Calculated properties

Q: What does r²SCAN give for Bi6ZrO12 [R-3]?
A: The mean Bi Bader volume is 17.8 Å3, the mean Zr Bader volume is 10.3 Å3 and the mean O Bader volume is 14.5 Å3.

Task: estimate the r²SCAN result for WPd2 [Immm].
Answer: mean W Bader volume 14.3 Å3 and mean Pd Bader volume 15.1 Å3

Task: estimate the r²SCAN result for Ru6ZnGa5 [Cmmm].
Answer: mean Ru Bader volume 16.2 Å3, mean Zn Bader volume 10.5 Å3 and mean Ga Bader volume 10.9 Å3

Q: What does r²SCAN give for RbCaH3 [Pm-3m]?
A: The mean Rb Bader volume is 28.7 Å3, the mean Ca Bader volume is 14.4 Å3 and the mean H Bader volume is 16.3 Å3.

Q: What does r²SCAN give for V3CoRh2 [Cmmm]?
A: The mean V Bader volume is 10.0 Å3, the mean Co Bader volume is 13.6 Å3 and the mean Rh Bader volume is 17.1 Å3.

Task: estimate the r²SCAN result for NaBa4B10O18BrF2 [P21/c].
Answer: mean Na Bader volume 8.2 Å3, mean Ba Bader volume 24.5 Å3, mean B Bader volume 1.3 Å3, mean O Bader volume 14.0 Å3, mean Br Bader volume 39.6 Å3 and mean F Bader volume 15.8 Å3

Task: estimate the r²SCAN result for Ti4Bi3 [I-43d].
Answer: mean Ti Bader volume 13.7 Å3 and mean Bi Bader volume 33.0 Å3

Q: What does r²SCAN give for In3O3(PO4) [R3m]?
A: The mean In Bader volume is 13.2 Å3, the mean P Bader volume is 2.8 Å3 and the mean O Bader volume is 15.8 Å3.

Task: estimate the r²SCAN result for Ti6FeCo5 [Cmmm].
Answer: mean Ti Bader volume 9.9 Å3, mean Fe Bader volume 16.8 Å3 and mean Co Bader volume 16.7 Å3

Task: estimate the r²SCAN result for Cu2NiAl [Pmmn].
Answer: mean Cu Bader volume 13.1 Å3, mean Ni Bader volume 14.2 Å3 and mean Al Bader volume 6.2 Å3

Q: What does r²SCAN give for Hf2Rh3Ga [P-3m1]?
A: The mean Hf Bader volume is 12.5 Å3, the mean Rh Bader volume is 19.3 Å3 and the mean Ga Bader volume is 13.5 Å3.

Q: What does r²SCAN give for SrIr2PdGa4 [R-3m]?
A: The mean Sr Bader volume is 20.0 Å3, the mean Ir Bader volume is 23.7 Å3, the mean Pd Bader volume is 15.2 Å3 and the mean Ga Bader volume is 15.5 Å3.

Q: What does r²SCAN give for ScCoGa3 [Pm-3m]?
A: The mean Sc Bader volume is 10.8 Å3, the mean Co Bader volume is 14.1 Å3 and the mean Ga Bader volume is 16.7 Å3.

Task: estimate the r2SCAN+U result for Sr2CuFeO6 [P4/mmm].
Answer: mean Sr Bader volume 15.0 Å3, mean Cu Bader volume 7.1 Å3, mean Fe Bader volume 6.5 Å3 and mean O Bader volume 11.6 Å3

Task: estimate the r²SCAN result for Sr2PdAuP2 [P-6m2].
Answer: mean Sr Bader volume 18.4 Å3, mean Pd Bader volume 23.3 Å3, mean Au Bader volume 26.1 Å3 and mean P Bader volume 24.6 Å3

Task: estimate the r²SCAN result for CaMgCo2Ge2 [P-3m1].
Answer: mean Ca Bader volume 14.4 Å3, mean Mg Bader volume 5.1 Å3, mean Co Bader volume 17.0 Å3 and mean Ge Bader volume 24.7 Å3